- α-cristobalite SiO2(101) with 4.9 F per nm², ligand transfer F* + Si(CH3)4 → CH3* + SiF(CH3)3, which hands CH3 to a top Si atom (originally bonded to 3 O and 1 F), 1.63 nm² cell: ωB97M-V//r²SCAN+rVV10 with a CCSD(T) cluster correction (remark: r2SCAN+rVV10 missed its lab check on barriers) activation energy from the adsorbed state 2.76 eV, transition state energy with respect to the separated reactants 2.40 eV, reverse barrier from the adsorbed products 3.00 eV, maximum energy climb along the path through desorption, from any state to a later one 2.76 eV
- otherwise H-covered Ge(001)-2×1, reaction Cl* + H* → HCl(g) (recombinative desorption) at the two atoms of one dimer (Ge-Cl and Si-H), 2.56 nm² cell: rev-vdW-DF2//r²SCAN+rVV10 (remark: r2SCAN+rVV10 missed its lab check on barriers; the saddle may be that of another motion) activation energy 2.01 eV, reverse barrier from the adsorbed products 0.02 eV, overall barrier height, largest energy difference between any state and a later, higher one, counting desorption 2.09 eV
- Si(100)-(2×1):Cl with one Cl per dimer atom, reaction PCl3 → PCl2* + Cl* (opening one of the surface's Si-Si bonds), simulation cell cross-section 1.18 nm²: HSE06-D3(BJ)//r²SCAN+rVV10 (remark: r2SCAN+rVV10 missed its lab check on barriers) activation barrier from the adsorbed state 2.27 eV, E$_{TS}$ relative to the separated reactants 1.91 eV